DFT results

Calculations on diffusion of Zn along the Σ11 (113)[1-10] symmetric tilt GB in fcc Rh with DFT-PBEsol (remark: the same calculation in r2SCAN missed its lab check) yield a [1-10] diffusion activation energy, migration plus any defect formation of 2.59 eV, a [33-2] diffusion activation energy, migration plus any defect formation of 3.45 eV, an activation energy difference relative to bulk diffusion, along the easiest direction of -1.22 eV and an activation energy in the easiest direction minus the bulk value, plus the segregation energy of -1.37 eV. Calculations on boundary diffusion of Ti in hcp Ru along the (11-21)[1-100] symmetric tilt boundary with DFT-PBEsol (remark: the same calculation in r2SCAN missed its lab check) yield a [1-100] diffusion activation energy, migration plus any defect formation of 3.47 eV, a [11-2-6] diffusion activation energy, migration plus any defect formation of 3.49 eV, an activation energy difference relative to bulk diffusion, along the easiest direction of -1.85 eV and an activation energy in the easiest direction minus the bulk value, plus the segregation energy of -2.29 eV. Calculations on Ti diffusion along the Σ17 (530)[001] symmetric tilt grain boundary in bcc Mo with RPBE (remark: the same calculation in r2SCAN missed its lab check) yield a [001] diffusion activation energy, migration plus any defect formation of 2.57 eV and a [3-50] diffusion activation energy, migration plus any defect formation of 2.84 eV.